Computed values

crystal & case & theory & remark & ferroelectric switching barrier [meV per formula unit] & relative energy of the reversed state (initial state = 0, dopants not redistributed) [meV per formula unit] \\
\hline
columnar-ordered Y-substituted wurtzite AlN (Y on 8.33% of cation sites, filled columns parallel to the c axis) & zero stress, Al44Y4N48 supercell, homogeneous polarization switching via the layered hexagonal phase & r²SCAN+rVV10 & not checked against measurements & 287.1 & 0.0 \\